Computed values

Y6GaTe2S3(010) slab [#12] | r2SCAN+rVV10 | specific surface energy: 0.92 J/m2
GaAlO3 [Pna21], (011) surface | r²SCAN (remark: may be polar) | specific surface energy: 1.31 J/m2
HfIr2(311) slab [#65] | r²SCAN | specific surface energy: 2.54 J/m2
Y4N3(101) slab [#12] | r²SCAN | specific surface energy: 1.07 J/m2
1T-molybdenum disulfide(0001) slab | r2SCAN+rVV10 | specific surface energy: 0.22 J/m2
Fe2AlSi(221) slab [#221] | r²SCAN | specific surface energy: 2.04 J/m2
BaPdTeO6(10-11) slab [#149] | r²SCAN (remark: may be polar) | specific surface energy: 1.02 J/m2
Sc4AlN3(0001) slab [#194] | r2SCAN+rVV10 | specific surface energy: 2.04 J/m2
Na2ZnF4(101) slab [#55] | r²SCAN | specific surface energy: 0.52 J/m2
Ti3InC4(211) slab [#221] | r²SCAN | specific surface energy: 0.88 J/m2
Cs6K3AlSb4(10-12) slab [#194] | r2SCAN+rVV10 | specific surface energy: 0.29 J/m2
MoSiB [Cmcm], (170) surface | r²SCAN | specific surface energy: 1.28 J/m2
Ti6N5(131) slab [#12] | r²SCAN | specific surface energy: 1.64 J/m2
Bi2W3O10(TeO3)2(001) slab [#15] | r²SCAN (remark: perhaps lowered by a distortion) | specific surface energy: 0.53 J/m2
Pd2S3(001) slab [#59] | r2SCAN+rVV10 | specific surface energy: 0.13 J/m2
BaBiO2(NO3) [#8], (131) surface | r²SCAN | specific surface energy: 0.42 J/m2
Ta2CrB2(110) slab [#127], non-spin-polarized | r2SCAN+rVV10 | specific surface energy: 4.30 J/m2
Nb5GaSn2(210) slab [#140] | r2SCAN+rVV10 | specific surface energy: 2.31 J/m2
Ta2Nb3(001) slab [#139] | r²SCAN | specific surface energy: 2.42 J/m2
CsBiSiS4(20-1) slab [#14] | r2SCAN+rVV10 | specific surface energy: 0.29 J/m2
Ni3Si [Pm-3m], (111) surface, no spin | r²SCAN | specific surface energy: 2.17 J/m2
TiNb7Ga24(112) slab [#123] | r²SCAN | specific surface energy: 1.55 J/m2
V5SiC2(010) slab [#63] | r²SCAN | specific surface energy: 2.94 J/m2
breithauptite (NiSb) [P63/mmc], (10-10) surface, no spin | r²SCAN | specific surface energy: 0.88 J/m2
Mg7HgZn4O12(01-11) slab [#156] | r²SCAN | specific surface energy: 0.83 J/m2
Zn12ZrGe5O24(010) slab [#1] | r²SCAN | specific surface energy: 1.16 J/m2
MgIn2Te4 [I-4], (100) surface | r2SCAN+rVV10 | specific surface energy: 0.52 J/m2
Ag2CdSnTe4(100) slab [#82] | r2SCAN+rVV10 (remark: perhaps lowered by a distortion) | specific surface energy: 0.47 J/m2
η2-CuAl(10-1) slab | GGA-PBEsol | specific surface energy: 1.51 J/m2
orthorhombic rubidium molybdate(013) slab [#62] | r2SCAN+rVV10 | specific surface energy: 0.36 J/m2
Li8Ag5 [I-43m], (321) surface | r²SCAN | specific surface energy: 0.72 J/m2
Bi2MoO6 [Cmce], (021) surface | r²SCAN (remark: perhaps lowered by a distortion) | specific surface energy: 0.54 J/m2